Within LAK on r2SCAN geometries, a Zn atom (bonded to 4 O; 2.91 Å from the defect) at an O vacancy (charge +2; the missing O was bonded to 2 Ga and 1 Zn; nearest metals Zn at 1.8 Å, Ga at 2.2 Å, Ga at 2.3 Å, Zn at 2.9 Å and Zn at 3.4 Å) in amorphous InGaZnO4 (remark: such values missed their lab check; a learned potential made the glass) is found to have a ⁶⁷Zn quadrupole coupling constant (C_Q) of -20.4 MHz.